Simulation summary

According to r2SCAN, hexagonal AlZnGd (space group P6$_{3}$/mmc) has a resistivity times mean free path along worst axis of 22.0 ×10⁻¹⁶ Ω m² and a spin polarisation of current of -12 %.
At the r2SCAN level, trigonal Cu$_{3}$Ni$_{4}$Ti$_{2}$ (space group P$\bar{3}$m1) shows a resistivity times mean free path along worst axis of 26.6 ×10⁻¹⁶ Ω m².
According to r2SCAN, orthorhombic ZnCo$_{5}$Sc$_{6}$ (space group Immm) has a resistivity times mean free path along worst axis of 18.5 ×10⁻¹⁶ Ω m² and a spin polarisation of current of 76 %.
At the r2SCAN level, tetragonal Au$_{3}$Nb (space group P4/mmm) shows a resistivity times mean free path along worst axis of 17.0 ×10⁻¹⁶ Ω m².
According to r2SCAN+rVV10, CsAgCl3 (space group I4/mmm) has a resistivity times mean free path along worst axis of 105 ×10⁻¹⁶ Ω m².
At the r2SCAN level, orthorhombic Zn$_{3}$NiCa$_{4}$ (space group Pmm2) shows a resistivity times mean free path along worst axis of 26.7 ×10⁻¹⁶ Ω m².
At the r2SCAN level, monoclinic Ga$_{2}$Zn$_{8}$Ag (space group C2/m) shows a resistivity times mean free path along worst axis of 17.1 ×10⁻¹⁶ Ω m².
At the r2SCAN level, tetragonal Pt$_{3}$MgBa$_{2}$Ge$_{4}$ (space group P$\bar{4}$m2) shows a resistivity times mean free path along worst axis of 24.9 ×10⁻¹⁶ Ω m².
According to r2SCAN, NiPdPt2 (space group R-3m) has a resistivity times mean free path along worst axis of 18.0 ×10⁻¹⁶ Ω m² and a spin polarisation of current of -4 %.
According to r2SCAN, monoclinic Ga$_{7}$Au$_{4}$Y$_{3}$ (space group C2/m) has a resistivity times mean free path along worst axis of 36.8 ×10⁻¹⁶ Ω m².
At the r2SCAN level, monoclinic In$_{2}$IrY$_{8}$ (space group C2/m) shows a resistivity times mean free path along worst axis of 44.7 ×10⁻¹⁶ Ω m².
At the r2SCAN level, orthorhombic Cu$_{5}$Y$_{6}$ (space group Immm) shows a resistivity times mean free path along worst axis of 30.4 ×10⁻¹⁶ Ω m².
At the r2SCAN level, monoclinic FeTa$_{2}$Si$_{2}$ (space group C2/m) shows a resistivity times mean free path along worst axis of 37.6 ×10⁻¹⁶ Ω m².
According to r2SCAN, Ag2Au8Sb (space group P4/mmm) has a resistivity times mean free path along worst axis of 13.2 ×10⁻¹⁶ Ω m².
At the r2SCAN level, Zr2Co3Cu (space group P63/mmc) shows a resistivity times mean free path along worst axis of 19.9 ×10⁻¹⁶ Ω m² and a spin polarisation of current of 36 %.
At the r2SCAN level, Ta3MnRu4 (space group Pmmm) shows a resistivity times mean free path along worst axis of 71.3 ×10⁻¹⁶ Ω m² and a spin polarisation of current of 8 %.